formula & space group & system & functional & remark & result \\
\hline
tetragonal Y4Ag & #139 & neutral native silver interstitial (Ag_i), 25 atoms/cell & MS-B86bl & - & density of states within about 0.4 eV of the Fermi level 1.328 states/eV per atom \\
Ni2AlP & P21/c & (001) surface, 7.8 Å film & r2SCAN+rVV10 & - & density of states within about 0.2 eV of the Fermi level 0.576 states/eV per atom \\
tetragonal Pt6Cu3NiAl6 & #107 & - & SOGGA11 & doubtful: it includes the strain energy of another functional's geometry & formation energy -0.52 eV/atom \\
LaTaO4 & Cmc21 & In substituting for Ta, 1 in 4 & HSE & - & lattice constant a 3.940 Å; lattice constant b 14.56 Å; lattice constant c 5.796 Å; mean distance from the doped site to its 6 nearest neighbours 2.146 Å; change in volume per atom 1.162 % \\
tetragonal ordered BeCd0.5Hg0.5Te2 & #82 & neutral mercury vacancy defect (VHg), pure-element reservoirs, 40-atom supercell & PET-OMAD-S (machine-learned potential) & - & formation energy 1.42 eV \\
SnS2 & I41/amd & Ru substituting for Sn, 1 in 8 & r2SCAN+SOC & - & net spin moment of the cell 1.985 μB; largest spin moment on one atom 1.320 μB; largest orbital moment on one atom, in size 0.027 μB \\
orthorhombic RuCoCu2Al5 & #44 & (010) surface plane, slab thickness = 18.5 Å & GGA-PBEsol & - & work function 4.28 eV \\
tetragonal CaCo2BP & #107 & palladium-for-cobalt substitution (PdCo), sublattice concentration 1/10 & AM05 & - & density of states within about 0.4 eV of the Fermi level 0.462 states/eV per atom \\